Simulation summary

We ran r2SCAN+rVV10 on the reaction O-AlMeCl* + H2O2 → O-AlCl(OOH)* + CH4 (co-reactant's ligand exchange; following O-H* + AlMe2Cl → O-AlMeCl* + CH4; the grafted Al is bonded to one O and one OH of the surface) on hydroxylated α-cristobalite SiO₂(101) (single silanols, 4.9 OH/nm²) (1.63 nm² surface cell) (remark: this method missed its lab check on barriers) and found that its activation barrier (from the adsorbed state) is 1.07 eV, its transition-state energy (relative to the separated reactants) is 0.12 eV and its reverse barrier (from the adsorbed products) is 1.87 eV.